First-principles data

formula  symmetry  method  remark  energy of mixing from BaSb2B2O7 and BaBi2B2O7 in the R32 structure [meV/atom]
BaBiSbB$_2$O$_7$  R3, rhombohedral  MACE-MPA-0+D3(BJ) (machine-learned potential)  doubtful: the cell and its end members may not have kept one structure  -0.423